Calculated properties

compound, space group, method, reflectance (450 nm) [%], reflectance (550 nm) [%], reflectance (633 nm) [%], reflectance (650 nm) [%]
RhPt4Cu4, I4/mmm, DFT-r2SCAN, 59, 69, 74, 74
La2NiPt3Al4, P-4m2, DFT-r2SCAN, 48, 57, 57, 57
Ag2AuGa, "P4/mmm, no. 123", DFT-r2SCAN, 70, 77, 81, 82
LaRu2Ga2, "I4/mmm, no. 139", DFT-r2SCAN, 59, 61, 62, 61
AlTa6C3S6, "C2/m, no. 12", DFT-r2SCAN, 35, 33, 32, 33
Rh4IrIn5, "P4/mmm, no. 123", DFT-r2SCAN, 45, 47, 49, 50
LaYGeS, "R3m, no. 160", r2SCAN+rVV10, 31, 32, 34, 34
Zr5Rh3, P63/mcm, DFT-r2SCAN, 51, 56, 60, 60
La4Sb2AsS, "P2/m, no. 10", r2SCAN+rVV10, 34, 31, 32, 33
V2CoNiIr2Al2, P-4m2, DFT-r2SCAN, 55, 47, 46, 46
TiNiP, "P2_1/m, no. 11", DFT-r2SCAN, 49, 51, 52, 51
ZrTi6Bi6, "P6/mmm, no. 191", DFT-r2SCAN, 51, 50, 52, 53
LaNiAuSn2, "P4/nmm, no. 129", DFT-r2SCAN, 43, 51, 50, 51
Ca2Pt3AuGe4, "P-4m2, no. 115", DFT-r2SCAN, 48, 60, 65, 66
Y3Pd3Zn, "Cmcm, no. 63", DFT-r2SCAN, 39, 57, 60, 61
Cu2MnInS4, I-42m, DFT-r2SCAN, 26, 19, 15, 14
Y3Sc2Cu3, "Immm, no. 71", DFT-r2SCAN, 42, 48, 52, 54
Y2PtN2, "I4/mmm, no. 139", DFT-r2SCAN, 22, 39, 49, 51
NaCdGe, "Imm2, no. 44", DFT-r2SCAN, 55, 50, 44, 43
Sc5Mg4, "P6_3/mcm, no. 193", DFT-r2SCAN, 46, 54, 53, 52
BaSr3Au, Pm-3m, DFT-r2SCAN, 47, 61, 58, 58
La2PdPtAl2, "Pmc2_1, no. 26", DFT-r2SCAN, 49, 51, 53, 54
Mg6PdPt, "R-3m, no. 166", DFT-r2SCAN, 67, 50, 45, 50
TiIrPtAl, "I-4m2, no. 119", DFT-r2SCAN, 54, 51, 51, 50
La4CoZn3, "P4/mmm, no. 123", DFT-r2SCAN, 60, 59, 55, 56
LaYBi2, "R-3m, no. 166", r2SCAN+rVV10, 41, 40, 40, 39
V2Al5Ge5, "Cmcm, no. 63", DFT-r2SCAN, 58, 57, 55, 54
CaAuIn, "P-6m2, no. 187", DFT-r2SCAN, 56, 54, 72, 75
Y2MnAgC, "P4/mmm, no. 123", DFT-r2SCAN, 40, 45, 37, 39
La4NiBi2, "I4/mmm, no. 139", r2SCAN+rVV10, 42, 43, 40, 40
HfTi2TaN4, "P2/m, no. 10", DFT-r2SCAN, 64, 84, 90, 90
LaNiRhGaP, "P4/nmm, no. 129", DFT-r2SCAN, 45, 49, 52, 53